With GGA-PBEsol, we obtain for NaInSe₂ [C2] (remark: doubtful) a ⟨ε∞⟩ of 6.856 and a zero-frequency electronic refractive index (directional average) of 2.618.
Calculations on ordered CdSiP₁.₅Sb₀.₅ [C2] (constrained to the Cd₂Si₂P₃As lattice) with r²SCAN (remark: doubtful) yield a ⟨ε∞⟩ of 10.82 and a zero-frequency electronic refractive index (directional average) of 3.289.
Calculations on α-Mg₂C₃ with LDA yield a ⟨ε∞⟩ of 5.595 and a zero-frequency electronic refractive index (directional average) of 2.365.
With GGA-PBEsol, we obtain for MgHgZnTe₃ [Pmm2] (remark: doubtful) a ⟨ε∞⟩ of 9.417, an orientation-averaged phonon thermal conductivity at 300 K of 1.695 W m⁻¹ K⁻¹, a mean κ_lat of the monoisotopic crystal at T = 300 K of 1.717 W m⁻¹ K⁻¹ and a zero-frequency electronic refractive index (directional average) of 3.069.